DFT results

Crystal  Symmetry  System  Method  Remark  Result
gas-phase dissociative electron attachment e⁻ + Hacnac → CH3C(O)CHC(CH3)NH⁻ + CH3  -  parent molecule: 4-methylamino-3-penten-2-one  r2SCAN-D4//ωB97X-D3(BJ)  not checked against measurements  minimum energy thermochemically required for the reaction at 0 K 0.84 eV
wurtzite CoO(0001) with 5.7 bridging OH per nm² (a model of cobalt's native oxide)  -  tetrakis(dimethylamido)hafnium adsorbed on a full inhibitor layer of acetic acid (bound by AcOH + OH* → C2H3O2* + H2O; 5.7 per nm²), less one molecule per cell,, 1.40 nm² cell  transition-state theory on r2SCAN+rVV10  not checked against measurements; with estimated vibrations  Arrhenius activation energy E_a,des for desorption of the intact molecule, T = 250 °C 0.72 eV; log10 of the pre-exponential for desorption of the adsorbed molecule without reaction, in s⁻¹, at 250 °C 19.1; log10 of the molecular desorption rate constant in s⁻¹ at 150 °C 10.5; log10 of the molecular desorption rate constant in s⁻¹ at 250 °C 12.1
4H-silicon carbide  P63mc, hexagonal  Cl-vacancy pair (Cl(C)–V(C)), at two h-type C lattice sites, spin moment 0 μB in the +1 charge state and 1 μB in the 0 charge state  r²SCAN  such values missed their lab check  emission linewidth at 0 K for hole capture by the 0 charge state 0.47 eV
Cu2O(100) with 5.6 bridging OH per nm² (a model of copper's native oxide), carrying the product of O-H* + RuO4 → O-RuO3(OH)*  -  reaction RuO3(OH)* + H2 → (RuO3(OH)·H2)* (with its H-H bond parted), 1.43 nm² surface unit cell, gas-phase pressure of 10 Pa  transition-state theory on HSE06-D3(BJ)//r2SCAN+rVV10  not checked against measurements; the precursor's own reaction is doubtful  log10 of the site-normalized net reaction rate in s⁻¹ at 150 °C, with competing channels neglected -9.3; log10 of the site-normalized net reaction rate in s⁻¹ at 250 °C, with competing channels neglected -7.0; log10 of the site-normalized net reaction rate in s⁻¹ at 350 °C, with competing channels neglected -5.4; log10 of the site-normalized net reaction rate in s⁻¹ at 450 °C, with competing channels neglected -4.2